With RPBE, we obtain for interstitial sulfur (Sᵢ) in cubic nickel monoaluminide in Pm3̄m, cubic (remark: not checked against measurements; may not be converged with the cell's size) an E_f − E_f,min for S sites, Ni-rich limit bounded by zero native defect formation energy of 2.29 eV, an E_f − E_f,min for S sites, Al-rich limit bounded by zero native defect formation energy of 2.29 eV and a relative formation energy of S (most stable site = 0) at chemical potentials midway between the two limits of 1.84 eV.